We ran r²SCAN on N_{C} in cubic Yb₃InC in Pm3̄m (site fraction 1/7) and found that its average DOS within approximately ±0.4 eV of the Fermi level is 5.501 states/eV per atom.